Computed values

We ran SCAN on Hf2TaCN (R3m) (remark: doubtful: it includes the strain energy of another functional's geometry) and found that its E_form is -1.14 eV atom⁻¹.